First-principles data

the reaction Ru(tmm)(CO)2* → Ru(CO)2* + tmm* on Ru(10-11) (tmm: trimethylenemethane) was studied in r2SCAN+rVV10//rev-vdW-DF2 (remark: this method puts whole depositions too far uphill), where its reaction energy (each species adsorbed separately) equals -0.57 eV. Within optB88-vdW//rev-vdW-DF2, Al(hfac)(CH3) adsorbed on Rh(111) (hfac: hexafluoroacetylacetonate) (remark: the same calculation in rev-vdW-DF2 missed its lab check) is found to have a formation energy (against Al(s), CH4(g), H2O(g), HF(g) and H2(g)) of 5.34 eV. Within RPBE//rev-vdW-DF2, splitting of chemisorbed SiHCl into adsorbed SiH and a chlorine adatom on Si-terminated NiSi2(111) is found to have an activation barrier from the adsorbed reactant of 0.38 eV. Within RPBE//r2SCAN+rVV10, the reaction O-SiH(NMe2)2* + H2O → O-SiH(NMe2)(OH)* + HNMe2 (co-reactant's ligand exchange; following O-H* + SiH(NMe2)3 → O-SiH(NMe2)2* + HNMe2; the grafted Si is bonded to one O of the surface) on amorphous SiO2 with 4.1 OH per nm² (1.45 nm² cell) (remark: r2SCAN+rVV10 missed its lab check on barriers; a higher saddle may lie on the way; one patch of a glass that a learned potential made; the by-product is still bonded) is found to have a reverse barrier (from the adsorbed products) of 0.27 eV.